First-principles data

Crystal  Space group  System  Functional  Remark  Result
orthorhombic LaIrIn$_{2}$(0 0 1) slab  Cmcm, No. 63  8.1-Å-thick slab  PBEsol  -  average DOS within approximately ±0.2 eV of the Fermi level 0.728 states/eV per atom
Ti2ZnGe3  Amm2  (010) surface, 9.1 Å film  BEEF-vdW  -  work function Φ 4.73 eV
rhombohedral BaSrZn$_{2}$  R3m, No. 160  neutral zinc-site vacancy (site 1 of 2), 28-atom supercell, referenced to the pure elements  PBEsol  -  E$_{f}$ 0.90 eV
Hf2ZrTiSe8  P2  sheet, 1 layer  r2SCAN+D3(BJ)  -  cleaving energy 0.35 J/m^2
rhombohedral LaAg$_{2}$Zn(11$\bar{2}$0) slab  R$\bar{3}$m, No. 166  11.4-Å-thick slab  r2SCAN+SOC  doubtful: it includes the strain energy of another functional's geometry  specific surface energy 0.98 J/m^2
hexagonal Ca$_{3}$FeN$_{3}$  P6$_{3}$/m, No. 176  neutral iron-site vacancy, supercell of 28 atoms  HSE06  -  average DOS within approximately ±0.4 eV of the Fermi level 0.120 states/eV per atom; net spin magnetic moment per cell 0.082 Bohr magnetons; highest spin magnetic moment among all atomic sites 2.128 Bohr magnetons
trigonal Ta$_{2}$WSe$_{2}$Te$_{4}$  P3m1, No. 156  -  HSE03  -  average DOS within approximately ±0.4 eV of the Fermi level 0.481 states/eV per atom
orthorhombic La$_{3}$IrAu(1 1 0) slab  Cmcm, No. 63  11.9-Å-thick slab  r2SCAN  -  average DOS within approximately ±0.2 eV of the Fermi level 0.930 states/eV per atom
hexagonal Ca$_{2}$Mg$_{3}$Zn(10$\bar{1}$0) slab  P6$_{3}$/mmc, No. 194  10.6-Å-thick slab  OFR2  -  average DOS within approximately ±0.2 eV of the Fermi level 0.806 states/eV per atom
tetragonal La$_{2}$Sc$_{2}$Ge$_{2}$N  I4/mmm, No. 139  neutral lanthanum-on-scandium antisite, 35-atom supercell, referenced to the pure elements  HSE06  doubtful: it includes the strain energy of another functional's geometry  E$_{f}$ 1.79 eV
BaAgAsTe3  P21/m  (110) surface, 11.6 Å film  r2SCAN  -  EA 3.17 eV
tetragonal AgZnCdAlS$_{4}$  I$\bar{4}$, No. 82  -  LDA  -  E$_{form}$ -0.81 eV atom⁻¹